First-principles data

Pd3Cu3Ag (P63/m)
functional: DFT-r2SCAN
number of electrons in occupied 4d states per Pd atom: 9.4
mean energy of the filled palladium 4d states measured from the Fermi level: -2.52 eV
number of electrons in occupied 3d states per Cu atom: 9.8
mean energy of the filled copper 3d states measured from the Fermi level: -2.23 eV
number of electrons in occupied 4d states per Ag atom: 9.8
mean energy of the filled silver 4d states measured from the Fermi level: -4.82 eV

BaSrAgZn (Amm2)
functional: DFT-r2SCAN
number of electrons in occupied 5p states per Ba atom: 6.0
mean energy of the filled barium 5p states measured from the Fermi level: -14.30 eV
number of electrons in occupied 4d states per Ag atom: 9.9
mean energy of the filled silver 4d states measured from the Fermi level: -4.99 eV
number of electrons in occupied 3d states per Zn atom: 10
mean energy of the filled zinc 3d states measured from the Fermi level: -7.39 eV

Y4Mg3 (I4/mmm)
functional: DFT-r2SCAN
number of electrons in occupied 4d states per Y atom: 2.2
mean energy of the filled yttrium 4d states measured from the Fermi level: -1.01 eV

NdScSi (I4/mmm)
functional: DFT-r2SCAN
number of electrons in occupied 5d states per Nd atom: 2.2
mean energy of the filled neodymium 5d states measured from the Fermi level: -1.60 eV
number of electrons in occupied 3d states per Sc atom: 1.8
mean energy of the filled scandium 3d states measured from the Fermi level: -1.50 eV
number of electrons in occupied 3p states per Si atom: 3.3
mean energy of the filled silicon 3p states measured from the Fermi level: -2.00 eV

SmPtSn (Pnma)
functional: DFT-r2SCAN
number of electrons in occupied 5d states per Sm atom: 2.1
mean energy of the filled samarium 5d states measured from the Fermi level: -2.53 eV
number of electrons in occupied 5d states per Pt atom: 9.0
mean energy of the filled platinum 5d states measured from the Fermi level: -3.47 eV
number of electrons in occupied 5s states per Sn atom: 1.4
mean energy of the filled tin 5s states measured from the Fermi level: -7.90 eV

LaZrSbO6 (P-31c)
functional: DFT-r2SCAN
number of electrons in occupied 5d states per La atom: 1.0
DOS-weighted average of E − E_VBM over occupied La 5d states: -2.22 eV
number of electrons in occupied 4f states per La atom: 0.2
DOS-weighted average of E − E_VBM over occupied La 4f states: -1.19 eV
number of electrons in occupied 4d states per Zr atom: 1.7
DOS-weighted average of E − E_VBM over occupied Zr 4d states: -2.58 eV

BaYAgSeS2 (Cmcm)
functional: r2SCAN+rVV10
number of electrons in occupied 4d states per Ag atom: 9.8
DOS-weighted average of E − E_VBM over occupied Ag 4d states: -3.96 eV
number of electrons in occupied 5p states per Ba atom: 6.0
DOS-weighted average of E − E_VBM over occupied Ba 5p states: -12.72 eV
number of electrons in occupied 4d states per Y atom: 1.8
number of electrons in occupied 4p states per Se atom: 5.0

Na2TlSbBr6 (R3)
functional: r2SCAN+rVV10
number of electrons in occupied 6s states per Tl atom: 2.0
DOS-weighted average of E − E_VBM over occupied Tl 6s states: -3.78 eV
number of electrons in occupied 6p states per Tl atom: 0.8
number of electrons in occupied 5s states per Sb atom: 2.0
DOS-weighted average of E − E_VBM over occupied Sb 5s states: -7.78 eV
number of electrons in occupied 5p states per Sb atom: 2.1